- Ca4Zn (space group I4/mmm): AM05 lowest optical phonon frequency at Γ (imaginary shown as negative) 78.14 1/cm
- AuInSe4 (space group C2/m, No. 12): HSE (remark: doubtful: it relaxed to a cell whose proportions differ from the given one's by over 8%; without LO-TO splitting) ω_max(Γ) 233 1/cm